Calculations on the reaction Al(CH3)2Cl* → Al(CH3)Cl* + CH3* on Al/Co-terminated CoAl(110) precovered with 3.3 PF3 per nm² (0.91 nm² cell) with harmonic transition-state theory on optB88-vdW//rev-vdW-DF2 (remark: the same calculation in rev-vdW-DF2 missed its lab check on clean surfaces' barriers; may be too fast, as any rise to the separated fragments isn't counted) yield a common logarithm of the reaction probability per surface collision from the gas phase at 300 °C, layer blocking not included of 0.0.
Calculations on the (B_Si–P_Si) defect complex in Si2N2O (Cmc21) (charge -1, spin 1/2, about C1 symmetry, nucleus: N with 3 Si at 1.71 to 1.75 Å, 3.03 Å from the atom with the most spin) with HSE06 (remark: this charge is never the stable one) yield a ¹⁴N HFC principal value A_ii (lowest in magnitude) of 15.7 MHz, an intermediate-magnitude principal value of the ¹⁴N hyperfine tensor of 15.8 MHz, a largest-magnitude principal value of the ¹⁴N hyperfine tensor of 20.2 MHz and a core-polarization contribution to the ¹⁴N isotropic hyperfine coupling constant of -0.97 MHz.
With r2SCAN+rVV10, we obtain for pseudomorphic Ni/c-TaN(100) with a clean substrate surface (remark: this method missed its lab check on wetting; depends on the slab's thickness, as the crystal is unstable; includes a change of the substrate itself; a soft, vacancy-free slab, unlike the real crystal) a film growth energy per atom for ML 1 with unstrained bulk metal as the reference (negative sign = wetting) of 0.63 eV, a layer 2 addition energy per atom, relative to the equilibrium bulk metal of -0.08 eV and a change in surface energy on adding the first monolayer, relative to the bulk metal of 1.05 J/m^2.
With PBEsol on HSE06 geometries, we obtain for B on C's site next to P on Si's site in 4H-SiC (P63mc) (4H polytype, charge +1, spin 1/2, on the quasi-cubic site of C and the quasi-cubic site of Si, about C1 symmetry, nucleus: Si with 3 C at 1.88 to 1.90 Å and 1 B at 1.95 Å, 1.95 Å from the atom with the most spin) a site spin magnetisation (Voronoi-cell integration) of 0.004 electrons.